Calculations on ordered Sn₀.₂₅Ge₀.₇₅Sb (P-3m1, trigonal) with DFT-PBE yield an electronic DOS in a window of about ±0.4 eV centered on the Fermi energy of 0.492 states/eV per atom.
With r2SCAN+rVV10, we obtain for Pb substituting for In in InAlAsSb (P3m1) (1 in 9) (remark: doubtful) a net spin magnetic moment per cell of 0.244 Bohr magnetons and a max. atomic spin moment ms of 0.019 Bohr magnetons.
With DFT-PBEsol, we obtain for the (11-20) surface of Si2CGe (R3m) (8.4 Å film) a work function φ of 4.4 eV.
Calculations on a Cl atom occupying a Se lattice site (site 3 of 3) in In₂Ga₂Se₃Te (P3m1, trigonal) (1 out of 12) with PBE+D3 yield a computed energy separation between the highest filled and lowest empty states of 0.000 eV.
Calculations on a neutral In monovacancy in ordered Sc₀.₅In₀.₅N (R-3m, rhombohedral) (periodic cell with 28 atoms) with DFT-PBE (remark: doubtful) yield a net spin magnetic moment per cell of 0.304 Bohr magnetons and a max. atomic spin moment ms of 0.042 Bohr magnetons.
With DFT-HSE06, we obtain for ordered Si₀.₅Sn₀.₅ (Pmm2, orthorhombic) a computed VBM–CBM gap of 0.4 eV.
With DFT-r2SCAN, we obtain for a neutral O monovacancy (next to 3 Co and 1 Mg) in MgCoO₂ (Pc, monoclinic) (periodic cell with 32 atoms) a net spin magnetic moment per cell of 0.000 Bohr magnetons and a max. atomic spin moment ms of 2.334 Bohr magnetons.
With DFT (LDA), we obtain for a (110) slab of IrRhAl₂ (P4/mmm, tetragonal) (film thickness 8.4 Å) (remark: doubtful: it includes the strain energy of another functional's geometry) a surface energy of 2.3 J m⁻².
Calculations on a sheet of Sb6Se2Te7 (C2/m) (2 layers) with rev-vdW-DF2 yield an ionization potential (IP) of 5.1 eV.
With revPBE, we obtain for a (11-20) slab of Hf₂N₂S (P6₃/mmc, hexagonal) (film thickness 5.3 Å) (remark: doubtful: it includes the strain energy of another functional's geometry) a surface energy of 1.2 J m⁻².
With DFT-PBE, we obtain for HfB2 (Cmmm) an electronic DOS in a window of about ±0.4 eV centered on the Fermi energy of 0.091 states/eV per atom.
With MACE-MPA-0 (machine-learned potential), we obtain for a (111) slab of L12 LuGa₃ (film thickness 4.8 Å) a surface energy of 0.9 J m⁻².
With DFT (LDA), we obtain for a (11-20) slab of MnFeNi (P3m1, trigonal) (film thickness 6.1 Å) (remark: doubtful) an electronic DOS in a window of about ±0.2 eV centered on the Fermi energy of 1.619 states/eV per atom.
With DFT-r2SCAN, we obtain for a (11-20) slab of AgCrS₂ (silver chromium disulfide) (R3m, rhombohedral) (film thickness 5.3 Å) (remark: doubtful: it includes the strain energy of another functional's geometry) a surface energy of 0.8 J m⁻².
With MACE-MPA-0 (machine-learned potential), we obtain for a neutral Mg monovacancy (site 2 of 3) in Mg₅CdO₆ (C2/m, monoclinic) (24-atom simulation cell, with respect to the elemental phases) a defect formation enthalpy ΔHf of 6.5 eV.
Calculations on a neutral S monovacancy in NbMoSSe₃ (P3m1, trigonal) (periodic cell with 24 atoms) with PBE+D3(BJ) yield a mean outward NN displacement Δr around the defect of 0.154 Å and a largest host-atom relaxation distance of 0.276 Å.
With DFT (LDA), we obtain for a (11-20) slab of HfZr₂S₆ (P-3m1, trigonal) (film thickness 7.0 Å) an ionization potential (IP) of 5.9 eV.
With SevenNet-0 (machine-learned potential), we obtain for a neutral Mo-on-Ni antisite defect in MoPtNi (Imm2, orthorhombic) (27-atom simulation cell, with respect to the elemental phases) a defect formation enthalpy ΔHf of 0.5 eV.
Calculations on a (010) slab of ordered Hf₀.₈Zr₀.₂N (Immm, orthorhombic) (film thickness 4.5 Å) with DFT-r2SCAN (remark: doubtful: it includes the strain energy of another functional's geometry) yield a surface energy of 1.7 J m⁻².
With DFT-PBEsol, we obtain for the (001) surface of HfTi2N3 (Immm) (4.6 Å film) a work function φ of 3.5 eV.
With PET-OMat-S (machine-learned potential), we obtain for a neutral Ni-on-Sn antisite defect (10-fold site) in Zr₂PtNiSn₂ (R3m, rhombohedral) (24-atom simulation cell, with respect to the elemental phases) a defect formation enthalpy ΔHf of 2.8 eV.
Calculations on the (11-20) surface of InAl2P3 (P3m1) (7.9 Å film) with DFT-PBEsol yield an E_vac − E_CBM of 4.3 eV.
With HSE06@PBE, we obtain for a (001)-oriented film of Ba₂SnO₄ (barium orthostannate) (≈13 Å thick, Ba → Sr substitution at the outermost Ba sites) an ionization potential (IP) of 5.8 eV.
With DFT-PBEsol, we obtain for a (11-20) slab of HgZrS₃ (R-3c, rhombohedral) (film thickness 6.6 Å) an E_vac − E_CBM of 5.4 eV.
Calculations on the (010) surface of W2C (Pbcn) (12.1 Å film) with DFT-r2SCAN yield a surface energy of 3.2 J m⁻².
With DFT-PBE, we obtain for a vanadium atom occupying a Hf lattice site in ordered Hf₀.₅Ti₀.₅Si (P2₁/m, monoclinic) (1 out of 8) a substitution energy of 1.0 eV.
With DFT-PBEsol, we obtain for a neutral C monovacancy (site 2 of 5) in ordered Sn₀.₂Si₀.₈C (P3m1, trigonal) (40-atom simulation cell, with respect to the elemental phases) a defect formation enthalpy ΔHf of 3.7 eV.
Calculations on an atomically thin sheet of PtSeTe with DFT-r2SCAN (remark: doubtful) yield an E_vac − E_CBM of 4.7 eV.
Calculations on a Nb atom occupying a Zr lattice site (next to 3 Ge and 4 Si) in ordered ZrSi₀.₅Ge₀.₅ (P2₁/m, monoclinic) (25% Nb-doped) with BLYP yield an electronic DOS in a window of about ±0.4 eV centered on the Fermi energy of 0.403 states/eV per atom.
With DFT-r2SCAN, we obtain for the (110) surface of Fe3Ni2 (I4/mmm) (3.5 Å film) a magnetic moment per atom of 2.1 μ_B/atom.
Calculations on In4GaAlN6 (Cm) with DFT-PBEsol yield a volume of 14 Å³ per atom.
Calculations on a substitutional Au atom in Ru (ruthenium) (4.17% Au-doped) with DFT-PBEsol yield an a-axis length of 2.699 Å, a unit-cell edge length c of 4.266 Å, an avg. dopant–NN distance (12 neighbors) of 2.708 Å and a volumetric strain based on volume per atom of 0.975 %.